Task: estimate the ωB97X-D3(BJ) result for the IrCl(CO)$_3$·HN(CH$_3$)$_2$ adduct preceding gas-phase protolysis to Ir(N(CH$_3$)$_2$)(CO)$_3$ and HCl (singlet).
Answer: length of the Ir–Cl bond that is cleaved in the reaction 2.38 Å, Ir-Cl Mayer bond order (bond broken by the reaction) 0.67, length of the H–N bond that is cleaved in the reaction 1.02 Å, H-N Mayer bond order (bond broken by the reaction) 0.94, Ir–N separation for the bond created by the reaction 2.34 Å and Ir-N MBO (bond formed on reaction) 0.18